Calculated properties

With r²SCAN, we obtain for NaBeSb (sodium beryllium antimonide) [P63/mmc] a density ρ of 3.68 g/cm^3, a ΔE vs. competing phases of 3 meV/atom and a cohesive energy E_c of 2.78 eV/atom. In the lab, it shows a density of 3.71 g/cm³ (Ni2In type, directly measured density).
Calculations on NbCrGe [P-62m] with r2SCAN+rVV10 yield a ratio of the second-largest to the largest principal plasma energy of 0.69, a solar absorptivity of a planar surface of 46 %, a visible light transmittance of a film 10 nm thick of 17 %, a plasmonic figure of merit −ε′/ε″ at 633 nm of 0.00, a reflectance R at λ = 633 nm of 52 % and a reflectance difference between polarizations at 633 nm of 7 points.
With r²SCAN, we obtain for dinickel nitride (Ni2N) [P4/mmm] a G-modulus of 85 GPa and a Young's modulus (Y) of 229 GPa.
Calculations on CsYZnTe3 [Cmcm] with r2SCAN+rVV10 yield a bulk modulus of 23 GPa.
Calculations on Hf2GaSb3 (hafnium gallium antimonide) [P-4m2] with Ziman's formula (on r2SCAN's electron-phonon coupling, with PBEsol's spin-orbit correction) yield a r2SCAN phonon-limited temperature coefficient of resistivity α at 300 K with any correction for spin-orbit coupling of 0.351 % per K.
With r²SCAN, we obtain for Ba4BiAsO [I4mm] a r2SCAN high-frequency relative permittivity of 8.17.
With r2SCAN+U, we obtain for NiAsO3 [P-31m] (temperature: 300) (remark: without scattering by spins) a lattice thermal conductivity along the most conductive direction at 300 K (BTE, r2SCAN+U) of 21.25 W/(m K), an average κ_L at 300 K without isotope scattering (r2SCAN+U, phonon BTE) of 19.25 W/(m K), a κ_L along a at 300 K (BTE, r2SCAN+U) of 21.25 W/(m K), a κ_lat,b (300 K, BTE, r²SCAN+U) of 21.25 W/(m K) and a κ_L along c at 300 K (r2SCAN+U, phonon BTE) of 14.74 W/(m K).
Calculations on Ag3NSeO3 [R3c] with HSE yield a calculated min. direct gap of 2.23 eV, a calculated band gap including spin-orbit coupling of 2.03 eV, a density ρ of 6.14 g/cm^3 and a ΔE vs. competing phases of 334 meV/atom.
With r²SCAN, we obtain for Li8TiS6 (lithium titanium sulfide) [P63cm] a bulk modulus of 37 GPa.
With r²SCAN, we obtain for BaRh2Ga2 intermetallic [I4/mmm] a formation enthalpy of -0.55 eV/atom.
With Ziman's formula (on r2SCAN's electron-phonon coupling, with PBEsol's spin-orbit correction), we obtain for Y2SnSe (yttrium tin selenide) [Cmcm] a r2SCAN phonon-limited temperature coefficient of resistivity α at 300 K with any correction for spin-orbit coupling of 0.351 % per K.
Calculations on InGe2Bi [I-42d] with r2SCAN+rVV10 yield a G-modulus of 23 GPa and a Young's modulus (Y) of 60 GPa.